PBEsol on HSE06 geometries gives F on O's site next to N on O's site in HfZrO4 (space group Pc) (polar orthorhombic phase, Hf and Zr in alternate (001) planes, charge +1, spin 1/2, on the O site with 1 Hf and 2 Zr at a mean 2.11 Å and the O site with 2 Hf and 1 Zr at a mean 2.11 Å, about C1 symmetry, nucleus: Zr with 6 O at 2.03 to 2.30 Å and 1 N at 2.22 Å, 2.22 Å from the atom with the most spin) (remark: this charge is never the stable one; the sign means little, as η is near 1) a quadrupole coupling eQVzz/h of ⁹¹Zr of 15.8 MHz. HSE06-D3(BJ)//r2SCAN+rVV10 predicts that the ligand transfer F* + AlCl(CH3)2 → Cl* + AlF(CH3)2, which hands Cl to a top Zr atom (originally bonded to 5 F and 3 O; already with 1 Cl in place of as many F) on fluorinated monoclinic ZrO2(-111), with 18.0 F per nm² (1.33 nm² cell) (remark: not checked against measurements; the starting surface has a lower form; the surface is metastable, as it has a lower form) has an energy of the most strongly bound state found (relative to the separated reactants) of -2.04 eV.